DFT results

NaAlSe$_{2}$ (space group #122); PET-OMAD-S+D3(BJ) (machine-learned potential); E$_{f}$ -0.96 eV/atom
IrNi$_{2}$Sb$_{6}$(11$\bar{2}$0) surface (space group #162), 9.9 Å thick film; DFT-PBEsol (remark: doubtful); density of electronic states g(E) within roughly 0.2 eV on either side of the Fermi level 0.526 states/eV per atom
Ti$_{5}$GeSb$_{2}$(101) surface (space group #140), 11.5 Å thick film; r2SCAN+D3(BJ)-ATM; density of electronic states g(E) within roughly 0.2 eV on either side of the Fermi level 0.967 states/eV per atom
Ti$_{2}$InN (space group #160); PBEsol+DMFT; largest local d moment surviving at long times in the paramagnet 0.115 μB; largest instantaneous d-shell magnetic moment 1.565 μB
palmierite-type Ba$_{3}$Nb$_{2}$O$_{8}$; DFT (LDA); calculated max. energy gap near E$_{F}$ 4.442 eV; calculated energy gap between occupied and unoccupied states 4.442 eV
CrRh$_{3}$(311) surface (space group #221), 6.8 Å thick film; DFT (r2SCAN) (remark: doubtful: it includes the strain energy of another functional's geometry); surface energy σ 2.63 J/m2
SrB4O7 (space group Pmn21), Ge substituting for B (site 2 of 2), 1 in 16; DFT-PBEsol (remark: doubtful: the cell isn't fully relaxed); net spin magnetization integrated over the cell 1 μB; largest local spin magnetic moment μ$_{spin}$ 0.170 μB
Ag$_{2}$CuSnS$_{4}$ (space group #82); DFT-PBEsol; density of electronic states g(E) within roughly 0.4 eV on either side of the Fermi level 0.524 states/eV per atom
YCuPb, (10$\bar{1}$0)-oriented film, ca. 8 Å thick; MS0; WF 4.43 eV
Zr$_{2}$TaS$_{6}$, neutral Vac$_{\mathrm{S}}$ (next to 2 Ta and 1 Zr) in a sheet, 27-site supercell, all Δμ = 0 relative to the elemental phases; DFT-PBEsol; energy of formation 2.45 eV
Fe$_{3}$Sn(111) surface (space group #221), 8.6 Å thick film; DFT (LDA); density of electronic states g(E) within roughly 0.2 eV on either side of the Fermi level 0.730 states/eV per atom; spin polarization P close to the Fermi level -40.67 %; largest local spin magnetic moment μ$_{spin}$ 2.306 μB
RuNi$_{2}$Pt$_{3}$ (space group #38); SevenNet-0 (machine-learned potential); aggregate shear-wave velocity V$_{S}$ 1.822 km s⁻¹; Debye characteristic temperature from elastic data 254.9 K
4H-Ag (space group P63/mmc), (11-20) surface, 8.6 Å film; DFT (LDA) (remark: doubtful); WF 4.60 eV; vs measured: Ag (Fm-3m): work function = 4.3 eV (approximate)
Ba$_{5}$LaO$_{6}$ (space group #12), neutral Vac$_{\mathrm{Ba}}$ (site 1 of 3), 36-site supercell, all Δμ = 0 relative to the elemental phases; DFT (r2SCAN); energy of formation 0.91 eV
Sc$_{3}$InN$_{4}$ (space group #139), C$_{\mathrm{N}}$ (next to 2 In and 4 Sc), with 6.25% carbon; DFT (r2SCAN); a-axis lattice constant 4.547 angstrom; unit-cell parameter c 9.192 angstrom; average nearest-neighbor distance at the 6-coordinate dopant site 2.296 angstrom; change in cell volume per atom 0.730 %
KAg$_{2}$SbSe$_{4}$(100) surface (space group #121), 14.0 Å thick film; hybrid DFT (HSE06) (remark: doubtful: the cells may differ in a second way, such as a distortion that only some of them made, so their differences needn't come from the stated change); calculated band gap E$_{g}$ 1.47 eV
Th$_{2}$NBiS (space group #119); MACE-MPA-0 (machine-learned potential); volume 25.1 Å3/atom
VSe2 (space group R3m); rVV10; calculated band gap E$_{g}$ 0.00 eV
NbSi (space group P213), neutral H interstitial, 32-atom cell, Si-rich; DFT (LDA) (remark: doubtful: it includes the strain energy of another functional's geometry); energy of formation -0.71 eV
Cd$_{3}$ZnS$_{2}$Se$_{2}$ (space group #35), As$_{\mathrm{Se}}$, site fraction 1/8; DFT (r2SCAN); a-axis lattice constant 8.244 angstrom; lattice constant b 8.350 angstrom; unit-cell parameter c 5.909 angstrom; average nearest-neighbor distance at the 4-coordinate dopant site 2.540 angstrom; change in cell volume per atom -0.102 %
SrFeOsO$_{6}$ (space group #149); DFT (r2SCAN) (remark: doubtful: the cell isn't fully relaxed); volume 13.3 Å3/atom
Ag$_{3}$GaAl$_{2}$ (space group #59); r2SCAN-L; density of electronic states g(E) within roughly 0.4 eV on either side of the Fermi level 0.248 states/eV per atom
AgGa$_{3}$Al (space group #186); TM (remark: doubtful); density of electronic states g(E) within roughly 0.4 eV on either side of the Fermi level 0.334 states/eV per atom
ZrTaPtGe$_{2}$ (space group #8); DFT-PBEsol; bulk modulus B$_{0}$ 181 GPa
Au$_{2}$CuZn$_{4}$(0001) surface (space group #166), 20.4 Å thick film; OFR2 (remark: doubtful: it includes the strain energy of another functional's geometry); surface energy σ 0.90 J/m2
MgV$_{2}$O$_{2}$F$_{6}$ (space group #5), neutral O$_{\mathrm{i}}$, 33 atoms per supercell; PBE0 (remark: doubtful); calculated max. energy gap near E$_{F}$ 3.824 eV
YCoRuGe$_{2}$ (space group #119), As$_{\mathrm{Ge}}$, with 10% arsenic; DFT (r2SCAN); density of electronic states g(E) within roughly 0.4 eV on either side of the Fermi level 0.431 states/eV per atom
MgHfRhGa (space group #216), neutral Vac$_{\mathrm{Hf}}$, 32 atoms per supercell; r2SCAN+SOC; density of electronic states g(E) within roughly 0.4 eV on either side of the Fermi level 0.483 states/eV per atom
Ag$_{3}$Zn$_{3}$Al (space group #176); DFT (r2SCAN); density of electronic states g(E) within roughly 0.4 eV on either side of the Fermi level 0.235 states/eV per atom
Ca4Ag3Bi8 (space group P-4m2); BEEF-vdW; density of electronic states g(E) within roughly 0.4 eV on either side of the Fermi level 0.575 states/eV per atom
SrLaPt$_{2}$P$_{2}$ (space group #194), neutral La$_{\mathrm{Pt}}$, 48-site supercell, all Δμ = 0 relative to the elemental phases; hybrid DFT (HSE06) (remark: doubtful: it includes the strain energy of another functional's geometry); energy of formation 2.58 eV
AuBi$_{2}$Sb(10$\bar{1}$0) surface (space group #166), 5.0 Å thick film; DFT (LDA) (remark: doubtful: it includes the strain energy of another functional's geometry); surface energy σ 0.44 J/m2